Calculated properties

Task: estimate the HSE06 on r2SCAN+rVV10 geometries result for a free-standing (100) slab of monoclinic (P21/c) ZrO2 with 6 cation layers (2 F in place of one O, substitution density 2 per 28 Å² on each surface) (remark: not checked against measurements).
Answer: surface energy per unit area (mean of both faces, relative to the crystal and free HF and H2O at 0 K) -0.86 J/m^2, E − E_ref (ref.: bulk monoclinic P21/c with isolated HF and H2O at 0 K) -248.8 meV per cation, E(products) − E(reactants) per O replaced by 2 F when the clean slab reacts with HF and liberates H2O -2.150 eV, absolute vacuum-level difference between the two surfaces 0.00 eV and ionisation energy minus that of the adsorbate-free film (taken from the bulk valence band edge, mean of both sides) -0.06 eV

Task: estimate the one-shot HSE06 on r2SCAN+rVV10 orbitals and geometries result for a free-standing (100) slab of nonpolar orthorhombic (Pbcn) HfO2 with 8 cation layers (Miller indices referred to a 4.9 × 5.7 × 5.2 Å cell, clean surface) (remark: not checked against measurements).
Answer: surface energy per unit area (mean of both faces) 1.95 J/m^2, energy with respect to the bulk monoclinic (P21/c) phase 516.4 meV per cation and relative energy of the parent bulk polymorph, referenced to bulk monoclinic P21/c 65.4 meV per cation

Task: estimate the one-shot HSE06 on r2SCAN+rVV10 orbitals and geometries result for a free-standing (011) film of 8 cation layers cut from polar orthorhombic (Pca21) Hf0.5Zr0.5O2 (polar axis c, Hf and Zr in alternate planes, at -1.5% biaxial strain, with 1 × (OH⁻ added on the positive face and H⁺ added on the negative face) per 36 Å² cell) (remark: not checked against measurements).
Answer: surface energy per unit area (mean of both faces, relative to the equally strained crystal and free H2O at 0 K) 1.06 J/m^2, energy relative to the bulk monoclinic (P21/c) phase without strain and free H2O at 0 K 385.1 meV per cation and parent-crystal energy at the film's strain, referenced to the bulk monoclinic P21/c phase at zero strain 83.9 meV per cation